DFT results

3-layer stack of α-In2Se3-type Ga2Se3 (fourfold side up) in AcBbA BaCcB CbAaC stacking, site letters run upward through the stack, cations lowercase and anions uppercase | r2SCAN+rVV10 (remark: not checked against measurements) | magnitude of the electrostatic potential step across a lone α-In2Se3-type Ga2Se3 layer on this lattice: 1.285 V